Crystal & System & Theory & Remark & Result \\
\hline
fluorinated bixbyite-type In2O3(111) with 3.4 F atoms/nm² in bridge sites & surface In atom (bonded to 4 O and 2 F; 1.2 Å below the surface's top heavy atom; one of 3 alike) & HSE06 ΔSCF on r2SCAN+rVV10 geometries & its lab check passed, but had no case like this; its calibration, in a metal, may not carry over & In 3d5/2 binding energy (referenced to the vacuum level, calibrated to one measured line) 450.40 eV \\
clean a-InGaZnO4 slab & In atom (in C4H10In; bonded to 2 C, and to 2 O of the surface) of reacted InEt3 (split into C4H10In (on O) and C2H5 (on In)), surface coverage 0.86 nm⁻² & r2SCAN ΔSCF on r2SCAN+rVV10 geometries & its lab check passed, but had no case like this; one small patch, and a learned potential made the glass; its calibration, in a metal, may not carry over; other products may be lower & binding energy Eb of the indium 3d5/2 level with respect to the vacuum level of the surface without adsorbates (calibrated to one measured line) 450.19 eV \\